Calculations on a sheet of HfSTe with r²SCAN+D3(BJ)-ATM yield an E_vac − E_F of 5.0 eV. Calculations on the (100) surface of La2Ni2Zn (Immm) (6.5 Å film) with PBEsol yield an E_vac − E_F of 2.9 eV. With HISS, we obtain for a (001)-oriented Ge2IrLa surface (Cmcm, orthorhombic) (8.7-Å-thick slab) an E_vac − E_F of 4.2 eV. Calculations on a (100)-oriented CaCuGa2Pd surface (I-4m2, tetragonal) (8.5-Å-thick slab) with HISS yield an E_vac − E_F of 3.8 eV. Calculations on a (11-20)-oriented Mo2P4TaW surface (P3m1, trigonal) (4.8-Å-thick slab) with r²SCAN+SOC yield an E_vac − E_F of 4.6 eV. With WC, we obtain for a (100) film of Pd2Au2Bi (about 14 Å thick (on the ordered crystal's own axes), with Cu for the outermost Au) an E_vac − E_F of 4.5 eV. With LDA, we obtain for a (100)-oriented CrNTi surface (P4/nmm, tetragonal) (7.3-Å-thick slab) (remark: doubtful) an E_vac − E_F of 3.6 eV. With mBEEF, we obtain for a two-dimensional structure of SbTe2Ti2 (R-3m, rhombohedral) (3L) an E_vac − E_F of 5.0 eV. With PBEsol, we obtain for a (001)-oriented CaGe2Pt4 surface (P42/mnm, tetragonal) (3.9-Å-thick slab) an E_vac − E_F of 4.2 eV. With r2SCAN, we obtain for a (101)-oriented Ge3Ti4V surface (I4/mcm, tetragonal) (11.1-Å-thick slab) an E_vac − E_F of 3.8 eV. Calculations on the (010) surface of BaPd2Al5 (Immm) (11.0 Å film) with HSE06 yield an E_vac − E_F of 3.4 eV. Calculations on a (100)-oriented IrTa surface (Pmma, orthorhombic) (20.6-Å-thick slab) with r²SCAN+SOC yield an E_vac − E_F of 4.4 eV.